DFT results

HSE06 gives monoclinic GeN4Si2 (space group P21/m) a calculated smallest direct gap of 5.403 eV. HSE06 predicts that a (10-10) film of Sc2AlN3 (about 8 Å thick ({211} on the underlying cubic axes), with Lu for the outermost Sc) has a calculated smallest direct gap of 1.268 eV.